Calculated properties

We ran r²SCAN on an O atom (bonded to 1 In, 1 Ga and 1 Zn; 3.99 Å from the defect) at an O vacancy with one H 4.1 Å away (charge -1; as H on metal; the missing O was bonded to 2 Ga and 1 Zn; the metals nearest to the vacant site are In at 2.0 Å, In at 2.1 Å, In at 2.4 Å, Ga at 2.8 Å and Ga at 3.5 Å) in InGaZnO4 in the amorphous phase (remark: not checked against measurements; a learned potential made the glass; it may ionize in a larger cell; metals trap two of the electrons, and in HSE06 such forms are almost never as stable as charge +1; without the cell's charged background, about 0.2 eV higher per unit of positive charge; with the core hole its sign may differ) and found that its initial-state ΔBE(O 1s) vs. the O mean in the defect-free film is -0.33 eV and its defect-induced initial-state shift in the O 1s binding energy of the same atom is -0.10 eV.
When an O atom (bonded to 2 Ga and 2 Zn; 3.15 Å from the defect) at an O vacancy with one H 2.9 Å away (charge -1; as H on metal; the missing O was bonded to 1 Ga and 2 Zn; the metals nearest to the vacant site are Ga at 1.5 Å, Zn at 1.7 Å, Zn at 1.8 Å, Zn at 2.7 Å and Ga at 3.3 Å) in amorphous In-Ga-Zn-O (In:Ga:Zn = 1:3:6) is calculated with LAK on r2SCAN geometries (remark: such values missed their lab check; a learned potential made the glass; metals trap two of the electrons, and in HSE06 such forms are almost never as stable as charge +1), the ¹⁷O quadrupole coupling C_Q (eQV_zz/h) is 2.83 MHz.
When an unsupported Ø 1.56 nm nanowire with [2-1-10] axial orientation, made of TaN in P-6m2 (Ta26N26 per period, 52 atoms in total) is calculated with PBEsol on rescaled r2SCAN geometries (remark: this method missed its lab check on elements' work functions), the Φ is 4.54 eV.
We ran LC-ωPBE-D3(BJ)/SMD//B3LYP-D4 on Al–O bond cleavage in Al(OH)F(H2O)-OAl(OH)2(H2O) (a cluster model of Al2O3) by HF together with H3O⁺ in aqueous solution (with 3 extra waters treated explicitly, 1 mol L⁻¹ preassembled etchant, metal first coordinates the incoming group) (remark: this method missed its lab check; includes the metal's uptake of water; the metal may hold too few waters; forms with a further bridge, which can be much lower, were left out) and found that its G(TS1) − G(separated reactants) for Al–F formation at 25 °C is -53.8 kJ mol⁻¹, its Gibbs energy of the Al–O cleavage transition state (TS2) at 25 °C measured from the reactants at infinite separation is -62.0 kJ mol⁻¹ and its ΔGPC relative to isolated reactants (T = 25 °C) is -83.9 kJ mol⁻¹.
When Ru(CO)4 adsorbed on Ru/Si-terminated CsCl-type RuSi(110) precovered with 3.1 N(CH3)2 per nm² (periodic surface cell of 0.97 square nanometres) is calculated with rev-vdW-DF2 (remark: this method missed its lab check on clean surfaces; the surface itself rearranges), the E_ads (negative if bound) is -3.41 eV.
We ran r2SCAN molecular dynamics on the recoil ejection of HfCl4 from the surface of amorphous HfO2 surface with 6.7 nm⁻² OH, modified by OH→Cl replacement at 6.7 nm⁻² (11.8 eV recoil along the outward surface normal applied to HfCl4 as a unit, bridging ligands included, 2 Hf-O and 4 Cl-Hf surface bonds, Hf 2.37 Å beneath the topmost atom, 1.19 nm² supercell, T = 0 K, single MD trajectory) (remark: a learned potential made the glass) and found that its magnetisation integrated within the HfCl4 group's atomic spheres at t = 20.04 fs is 0.00 Bohr magnetons, its magnetisation integrated within the HfCl4 group's atomic spheres at t = 44.04 fs is 0.00 Bohr magnetons, its magnetisation integrated within the HfCl4 group's atomic spheres at t = 74.04 fs is 0.00 Bohr magnetons, its magnetisation integrated within the HfCl4 group's atomic spheres at t = 110.04 fs is 0.00 Bohr magnetons, its magnetisation integrated within the HfCl4 group's atomic spheres at t = 158.04 fs is 0.00 Bohr magnetons and its magnetisation integrated within the HfCl4 group's atomic spheres at t = 227.04 fs is 0.00 Bohr magnetons.
We ran HSE06 on r2SCAN+rVV10 geometries on antipolar orthorhombic (Pbca) HfO2 doped with 6.25 cat.% Sc, charge-compensated by oxygen vacancies on 1.56% of the O sites (lattice-matched to the polar phase's (001) plane under +1% biaxial strain, own minimum-energy orientation, cation disorder from a single Hf30Sc2O63 SQS) (remark: not checked against measurements) and found that its total energy relative to the ferroelectric orthorhombic (Pca2_1) film is -10.4 meV per formula unit.
We ran r²SCAN on a pair of substitutional copper (replacing molybdenum) and interstitial boron atoms in Mo in Im-3m (separated by 2.05 Å, 2 host atoms adjacent to both, 4 Mo around B, 108-site supercell) and found that its nearest B–Mo separation is 1.99 Å.
When a free-standing 3.08 nm thick (111) film of Rh in Fm-3m (14 atomic layers, with 8 O atoms/nm² adsorbed in an ordered layer on the top face, 300 K, current along [10-1], by projection on atomic spheres) is calculated with r²SCAN, the fraction of the ballistic conductance carried by the adsorbed O atoms is 0.4 %, the ballistic conductance projected onto layer 1 from the top, normalized to the total is 6.4 %, the ballistic conductance projected onto layer 2 from the top, normalized to the total is 7.3 %, the ballistic conductance projected onto layer 3 from the top, normalized to the total is 6.9 %, the ballistic conductance projected onto layer 4 from the top, normalized to the total is 6.9 % and the ballistic conductance projected onto layer 5 from the top, normalized to the total is 7.1 %.
When an arsenic–vacancy defect pair (As_{Ge}–V_{O}) in rutile GeO2 in P42/mnm (charge 0, spin 1/2, about Cs symmetry, nucleus: O with 3 Ge at 1.85 to 1.94 Å, 1.94 Å from the atom with the most spin) is calculated with HSE06 (remark: this charge is never the stable one), the ¹⁷O isotropic hyperfine coupling constant is -75.5 MHz, the ¹⁷O dipolar hyperfine coupling T (A∥ = a_iso + 2T) is -10.5 MHz, the nuclear quadrupole coupling constant of ¹⁷O is 7.72 MHz, the asymmetry parameter η is 0.27, the Voronoi spin population of the atom is 0.069 electrons and the s-orbital spin population in the atom's PAW sphere is 0.008 electrons.
When the reaction Si-O + HCl → Si-Cl + H-O of one molecule with one Si-O bond in a-SiO_x with x = 1.5 (simulation cell: Si44O66) (at the saddle point, site: 1.63 Å Si–O bond selected for low product energy, Si coordinated by 4 O, leaving O by 2 Si, angle to the bond 153°) is calculated with r2SCAN+rVV10 (remark: the glass is a bond-switching model), the partial-Hessian imaginary frequency (remaining host atoms fixed) is 159 1/cm, the Si(attacked)–O(leaving) distance is 1.88 Å, the distance from the molecule-derived Cl to the attacked Si site is 2.64 Å, the distance of the transferred hydrogen atom from the molecule's chlorine atom is 1.84 Å and the O(leaving)–H(transferred) distance is 1.03 Å.
We ran r2SCAN ΔSCF on an In atom (with a share of the trapped electrons; neighbours O at 2.19, 2.22, 2.38 and 2.50 Å; nearest metal Ga at 2.70 Å; 1.72 Å from the defect) at an O vacancy holding one H (charge -1; as H on metal; the missing O was bonded to 2 In, 1 Ga and 1 Zn; nearest metals In at 1.7 Å, Ga at 1.8 Å, Zn at 2.3 Å, In at 2.5 Å and Zn at 3.8 Å) in amorphous In-Ga-Zn-O (In:Ga:Zn = 4:1:1) (remark: not checked against measurements; a learned potential made the glass; metals trap two of the electrons, and in HSE06 such forms are almost never as stable as charge +1; without the cell's charged background, about 0.2 eV higher per unit of positive charge) and found that its In 3d BE shift vs. mean In BE of the defect-free film is 0.24 eV.
When (Ca, Si) co-doped layered hexagonal AlN with 16.7% Ca and 16.7% Si on the cation sites, layers held flat (-2% biaxial strain relative to the wurtzite phase's (0001) plane, one Al32Ca8Si8N48 SQS cell) is calculated with r2SCAN+rVV10 (remark: the same calculation in HSE06 missed its lab check), the calculated band gap (counting any defect levels) is 1.39 eV.
We ran DD-PBE0 on r2SCAN geometries on interstitial Rh in amorphous Ta3N5 (average of the lowest-energy sites of the cells) (remark: not checked against measurements; a learned potential made the glass) and found that its (3+/+) thermodynamic transition level above the valence band edge is 1.19 eV.
We ran HSE06 on r2SCAN geometries on a Ga atom (bonded to 4 O; to 5 O without the defect; 3.43 Å from the defect) at interstitial H (charge -1; as a hydroxyl; nearest metals Ga at 2.4 Å, In at 2.8 Å, In at 3.0 Å, In at 3.2 Å and Ga at 3.2 Å) in amorphous In-Ga-Zn-O (In:Ga:Zn = 3:2:1) (remark: such values missed their lab check; a learned potential made the glass; it may ionize in a larger cell; metals trap two of the electrons, and in HSE06 such forms are almost never as stable as charge +1; includes a lasting rearrangement of the glass) and found that its C_Q(⁷¹Ga) is 20.0 MHz.
When a T-phase (P4mm) PbZr0.5Ti0.5O3 (001) layer between two grounded Pd (001) contacts (17 metal-cation planes, (Zr,Ti)O2-ended, ordered alloy, fcc Pd coherently strained to the film, abrupt and single-domain) is calculated with r2SCAN+rVV10 (remark: not checked against measurements; sensitive to spin), the through-thickness electric field in the film (positive along P, negative against it) is -3.5 MV/cm.